Simulation summary

r²SCAN run on epsilon-Hf3N2, face: (1 2 14) finished: A_{1 2 14}/A_total in the Wulff construction = 3 %